First-principles data

WFeRuZn (F-43m, no. 216) was studied in r2SCAN meta-GGA, where its free-carrier plasma frequency equals 2.21 eV, its root-mean-square Fermi velocity equals 2.10 ×10⁵ m/s and its ρ·λ equals 23.8 ×10⁻¹⁶ Ω m².
Within r2SCAN meta-GGA, Ti5In6 (Immm, no. 71) is found to have a free-carrier plasma frequency of 1.76 eV, a root-mean-square Fermi velocity of 2.25 ×10⁵ m/s, a ρ·λ of 39.4 ×10⁻¹⁶ Ω m², a lowest free-carrier plasma energy of 1.41 eV, a largest principal plasma frequency of 2.18 eV and a product of bulk resistivity and mean free path (ρ_0λ) along the optimal axis of 25.4 ×10⁻¹⁶ Ω m².
Within r2SCAN meta-GGA, Sr2NiPdGa4 (Amm2, no. 38) is found to have a free-carrier plasma frequency of 3.79 eV, a root-mean-square Fermi velocity of 5.26 ×10⁵ m/s, a ρ·λ of 19.7 ×10⁻¹⁶ Ω m², a lowest free-carrier plasma energy of 3.37 eV, a largest principal plasma frequency of 4.37 eV and a product of bulk resistivity and mean free path (ρ_0λ) along the optimal axis of 15.5 ×10⁻¹⁶ Ω m².
Within r2SCAN meta-GGA, BaRh2Sn3 (Cmcm, no. 63) is found to have a free-carrier plasma frequency of 3.21 eV, a root-mean-square Fermi velocity of 5.12 ×10⁵ m/s, a ρ·λ of 25.6 ×10⁻¹⁶ Ω m², a lowest free-carrier plasma energy of 2.73 eV, a largest principal plasma frequency of 3.59 eV and a product of bulk resistivity and mean free path (ρ_0λ) along the optimal axis of 21.2 ×10⁻¹⁶ Ω m².